{"compound": "amorphous form of InGaZnO₄", "system": "O atom (bonded to 2 In and 1 Zn; 3.23 Å from the defect) at an O vacancy holding one H (charge +1; as H on metal; the missing O was bonded to 1 In, 1 Ga and 1 Zn; nearest metals Zn at 1.9 Å, Ga at 2.0 Å, In at 2.2 Å, Ga at 2.6 Å and Ga at 2.9 Å)", "method": "r2SCAN", "remark": "not checked against measurements; a learned potential made the glass; without the cell's charged background, about 0.2 eV higher per unit of positive charge; with the core hole its sign may differ", "O 1s binding energy shift in the initial-state approximation, relative to the O mean in the pristine film [eV]": -0.20, "defect-induced initial-state shift in the O 1s binding energy of the same atom [eV]": 0.08}